Simulation summary

GeIn2Se (space group I-42d) / r2SCAN+rVV10 / rms displacement along one axis at 0 K (In) 0.044 Å / rms displacement along one axis at 0 K (Ge) 0.045 Å / rms displacement along one axis at 0 K (Se) 0.045 Å
As3GeInZn (space group Cm) / r2SCAN+rVV10 / rms displacement along one axis at 0 K (Zn) 0.048 Å / rms displacement along one axis at 0 K (In) 0.041 Å / rms displacement along one axis at 0 K (Ge) 0.042 Å / rms displacement along one axis at 0 K (As) 0.042 Å
Cu2FeInSe4 (space group I-42m) / DFT-r2SCAN / rms displacement along one axis at 0 K (Cu) 0.053 Å / rms displacement along one axis at 0 K (Fe) 0.047 Å / rms displacement along one axis at 0 K (In) 0.042 Å / rms displacement along one axis at 0 K (Se) 0.044 Å
cristobalite-type NOP (space group I2_12_12_1) / DFT-r2SCAN / rms displacement along one axis at 0 K (P) 0.039 Å / rms displacement along one axis at 0 K (O) 0.054 Å / rms displacement along one axis at 0 K (N) 0.055 Å
O6SrTeV (space group P312) / DFT-r2SCAN / rms displacement along one axis at 0 K (Sr) 0.043 Å / rms displacement along one axis at 0 K (V) 0.040 Å / rms displacement along one axis at 0 K (Te) 0.032 Å / rms displacement along one axis at 0 K (O) 0.057 Å
MgHg2Te3 (space group Cmc21) / r2SCAN+rVV10 / rms displacement along one axis at 0 K (Mg) 0.065 Å / rms displacement along one axis at 0 K (Hg) 0.049 Å / rms displacement along one axis at 0 K (Te) 0.044 Å
Se2F (space group P1) / r2SCAN+rVV10 / rms displacement along one axis at 0 K (Se) 0.050 Å / rms displacement along one axis at 0 K (F) 0.080 Å
Cd4O5Zn (space group I4) / DFT-r2SCAN / rms displacement along one axis at 0 K (Cd) 0.036 Å / rms displacement along one axis at 0 K (Zn) 0.045 Å / rms displacement along one axis at 0 K (O) 0.061 Å
BiP2S6Tl (space group P2_1) / DFT-r2SCAN / rms displacement along one axis at 0 K (Tl) 0.050 Å / rms displacement along one axis at 0 K (Bi) 0.042 Å / rms displacement along one axis at 0 K (P) 0.049 Å / rms displacement along one axis at 0 K (S) 0.059 Å
Cd4MgS5 (space group I-4) / r2SCAN+rVV10 / rms displacement along one axis at 0 K (Mg) 0.060 Å / rms displacement along one axis at 0 K (Cd) 0.047 Å / rms displacement along one axis at 0 K (S) 0.054 Å
MnTe2Zn (space group P-4m2) / r2SCAN+rVV10 / rms displacement along one axis at 0 K (Zn) 0.052 Å / rms displacement along one axis at 0 K (Mn) 0.052 Å / rms displacement along one axis at 0 K (Te) 0.042 Å
AgO7ScV2 (space group C2) / DFT-r2SCAN / rms displacement along one axis at 0 K (Ag) 0.056 Å / rms displacement along one axis at 0 K (Sc) 0.043 Å / rms displacement along one axis at 0 K (V) 0.040 Å / rms displacement along one axis at 0 K (O) 0.065 Å
ε-O5PV (space group Cc) / DFT-r2SCAN / rms displacement along one axis at 0 K (V) 0.039 Å / rms displacement along one axis at 0 K (P) 0.040 Å / rms displacement along one axis at 0 K (O) 0.059 Å
CaCoN3 (space group C2/m) / DFT-r2SCAN / rms displacement along one axis at 0 K (Ca) 0.050 Å / rms displacement along one axis at 0 K (Co) 0.045 Å / rms displacement along one axis at 0 K (N) 0.065 Å
EuSnTeO6 (space group P312) / DFT-r2SCAN / rms displacement along one axis at 0 K (Eu) 0.036 Å / rms displacement along one axis at 0 K (Sn) 0.032 Å / rms displacement along one axis at 0 K (Te) 0.030 Å / rms displacement along one axis at 0 K (O) 0.057 Å
Na2SO4 (space group Cmcm) / DFT-r2SCAN / rms displacement along one axis at 0 K (Na) 0.071 Å / rms displacement along one axis at 0 K (S) 0.045 Å / rms displacement along one axis at 0 K (O) 0.068 Å
Lu(CH3ON)2(HCO2)3 (space group C2) / DFT-r2SCAN / rms displacement along one axis at 0 K (N) 0.081 Å / rms displacement along one axis at 0 K (H) 0.157 Å / rms displacement along one axis at 0 K (Lu) 0.034 Å / rms displacement along one axis at 0 K (C) 0.069 Å / rms displacement along one axis at 0 K (O) 0.071 Å
Mn3O8Pt (space group R-3m) / r2SCAN+U+rVV10 / rms displacement along one axis at 0 K (Mn) 0.036 Å / rms displacement along one axis at 0 K (Pt) 0.026 Å / rms displacement along one axis at 0 K (O) 0.050 Å
BaAg2F8 (space group I-4) / DFT-r2SCAN / rms displacement along one axis at 0 K (Ag) 0.045 Å / rms displacement along one axis at 0 K (Ba) 0.043 Å / rms displacement along one axis at 0 K (F) 0.076 Å
Al3CuSe5 (space group P1) / DFT-r2SCAN / rms displacement along one axis at 0 K (Cu) 0.055 Å / rms displacement along one axis at 0 K (Al) 0.053 Å / rms displacement along one axis at 0 K (Se) 0.043 Å
BiInSe2 (space group R3m) / r2SCAN+rVV10 / rms displacement along one axis at 0 K (Bi) 0.038 Å / rms displacement along one axis at 0 K (In) 0.053 Å / rms displacement along one axis at 0 K (Se) 0.047 Å
AsCdSbSn (space group Cc) / r2SCAN+rVV10 / rms displacement along one axis at 0 K (Cd) 0.048 Å / rms displacement along one axis at 0 K (Sn) 0.041 Å / rms displacement along one axis at 0 K (Sb) 0.041 Å / rms displacement along one axis at 0 K (As) 0.045 Å
C2H8Cl2MnN4O2 (space group Iba2) / r2SCAN+rVV10 / rms displacement along one axis at 0 K (Mn) 0.052 Å / rms displacement along one axis at 0 K (C) 0.062 Å / rms displacement along one axis at 0 K (O) 0.070 Å / rms displacement along one axis at 0 K (N) 0.081 Å / rms displacement along one axis at 0 K (H) 0.150 Å / rms displacement along one axis at 0 K (Cl) 0.062 Å
AsBeGeP (space group I2_12_12_1) / DFT-r2SCAN / rms displacement along one axis at 0 K (Be) 0.066 Å / rms displacement along one axis at 0 K (Ge) 0.039 Å / rms displacement along one axis at 0 K (As) 0.039 Å / rms displacement along one axis at 0 K (P) 0.047 Å
K2MgSnTe4 (space group I-42m) / r2SCAN+rVV10 / rms displacement along one axis at 0 K (K) 0.068 Å / rms displacement along one axis at 0 K (Mg) 0.065 Å / rms displacement along one axis at 0 K (Sn) 0.041 Å / rms displacement along one axis at 0 K (Te) 0.044 Å
O4SSn (space group P-1) / r2SCAN+rVV10 / rms displacement along one axis at 0 K (Sn) 0.044 Å / rms displacement along one axis at 0 K (S) 0.045 Å / rms displacement along one axis at 0 K (O) 0.068 Å
MnO3Zn2 (space group Cc) / r2SCAN+U / rms displacement along one axis at 0 K (Zn) 0.044 Å / rms displacement along one axis at 0 K (Mn) 0.047 Å / rms displacement along one axis at 0 K (O) 0.056 Å
LiO4PSr (space group P6_1) / DFT-r2SCAN / rms displacement along one axis at 0 K (Li) 0.079 Å / rms displacement along one axis at 0 K (Sr) 0.042 Å / rms displacement along one axis at 0 K (P) 0.041 Å / rms displacement along one axis at 0 K (O) 0.061 Å
Ag2S3SnTeZn (space group Cm) / r2SCAN+rVV10 / rms displacement along one axis at 0 K (Ag) 0.056 Å / rms displacement along one axis at 0 K (Zn) 0.051 Å / rms displacement along one axis at 0 K (Sn) 0.041 Å / rms displacement along one axis at 0 K (Te) 0.042 Å / rms displacement along one axis at 0 K (S) 0.055 Å
HLiO3Se (space group P2_12_12_1) / DFT-r2SCAN / rms displacement along one axis at 0 K (Li) 0.085 Å / rms displacement along one axis at 0 K (H) 0.128 Å / rms displacement along one axis at 0 K (Se) 0.046 Å / rms displacement along one axis at 0 K (O) 0.071 Å
Mg3MnTe4 (space group P-4m2) / r2SCAN+rVV10 / rms displacement along one axis at 0 K (Mg) 0.064 Å / rms displacement along one axis at 0 K (Mn) 0.054 Å / rms displacement along one axis at 0 K (Te) 0.045 Å
Ni2O6SnZr (space group R3) / r2SCAN+U / rms displacement along one axis at 0 K (Ni) 0.039 Å / rms displacement along one axis at 0 K (Zr) 0.033 Å / rms displacement along one axis at 0 K (Sn) 0.030 Å / rms displacement along one axis at 0 K (O) 0.053 Å